DFT results

YIr in Cmcm; r²SCAN; bulk modulus 104 GPa